TiN (space group Fm-3m) (under a constant hydrostatic pressure of 8 GPa, in tension along [111], other stresses relaxed, stress and strain counted from the hydrostatic state) was studied in DFT (r2SCAN), where its tensile stress (true) at 15% extension equals 64.5 GPa and its tensile stress (true) at 17.5% extension equals 73.6 GPa.
Within RPBE, InP (space group F-43m) (in tension along [110], other stresses relaxed) is found to have a tensile stress (true) at 1% extension of 0.79 GPa, a tensile stress (true) at 2.5% extension of 1.91 GPa, a tensile stress (true) at 5% extension of 3.63 GPa, a tensile stress (true) at 7.5% extension of 5.11 GPa, a tensile stress (true) at 10% extension of 6.38 GPa and a tensile stress (true) at 12.5% extension of 7.43 GPa.
Within DFT (r2SCAN), AlN (space group P6_3mc) (wurtzite structure, in tension along [2-1-10], other stresses relaxed) is found to have a tensile stress (true) at 1% extension of 3.43 GPa, a tensile stress (true) at 2.5% extension of 8.24 GPa, a tensile stress (true) at 5% extension of 15.5 GPa, a tensile stress (true) at 7.5% extension of 21.8 GPa, a tensile stress (true) at 10% extension of 27.4 GPa and a tensile stress (true) at 12.5% extension of 31.9 GPa.
TaN (space group Fm-3m) (in tension along [111], other stresses relaxed) was studied in DFT (r2SCAN) (remark: in r2SCAN the structure is unstable, or nearly so, even before it's strained), where its tensile stress (true) at 60% extension equals 101.6 GPa.
Within RPBE, CoSi2 (space group Fm-3m) (fluorite-type structure, in tension along [110], other stresses relaxed) (remark: past the first instability in r2SCAN) is found to have a tensile stress (true) at 14.4% extension of 23.2 GPa and a tensile stress (true) at 14.7% extension of 23.3 GPa.
An ordered substitutional alloy with Mg occupying 1/8 of the Ga sites in GaAs (space group F-43m) (neutral Ga7MgAs8 cell of symmetry F-43m, in tension along [111], other stresses relaxed) was studied in DFT-PBEsol, where its tensile stress (true) at 1% extension equals 0.87 GPa, its tensile stress (true) at 2.5% extension equals 2.19 GPa, its tensile stress (true) at 5% extension equals 4.37 GPa, its tensile stress (true) at 7.5% extension equals 6.58 GPa, its tensile stress (true) at 10% extension equals 8.61 GPa and its tensile stress (true) at 12.5% extension equals 10.1 GPa.
Within DFT (r2SCAN), an ordered substitutional alloy with Sb occupying 1/16 of the Si sites in Si (space group Fd-3m) (neutral Si15Sb cell of symmetry F-43m, in tension along [111], other stresses relaxed) is found to have a tensile stress (true) at 1% extension of 1.41 GPa, a tensile stress (true) at 2.5% extension of 3.55 GPa, a tensile stress (true) at 5% extension of 7.14 GPa, a tensile stress (true) at 7.5% extension of 10.8 GPa, a tensile stress (true) at 10% extension of 13.9 GPa and a tensile stress (true) at 12.5% extension of 15.8 GPa.
NiAl (space group Pm-3m) (in tension along [100], other stresses relaxed) was studied in DFT (r2SCAN) (remark: past the first instability in r2SCAN), where its tensile stress (true) at 55% extension equals 43.7 GPa, its tensile stress (true) at 57.5% extension equals 44.3 GPa, its tensile stress (true) at 60% extension equals 44.6 GPa, its tensile stress (true) at 62.5% extension equals 44.6 GPa, its tensile stress (true) at 65% extension equals 44.1 GPa and its tensile stress (true) at 67.5% extension equals 43.5 GPa.
Al (space group Fm-3m) (in tension along [100], other stresses relaxed) was studied in RPBE, where its tensile stress (true) at 15% extension equals 7.97 GPa and its tensile stress (true) at 17.5% extension equals 8.82 GPa.
Ru (space group Fm-3m) (in tension along [100], other stresses relaxed) was studied in DFT (r2SCAN) (remark: past the first instability in r2SCAN), where its tensile stress (true) at 22.5% extension equals 49.3 GPa, its tensile stress (true) at 25% extension equals 49.1 GPa, its tensile stress (true) at 27.5% extension equals 48.6 GPa and its tensile stress (true) at 30% extension equals 47.9 GPa.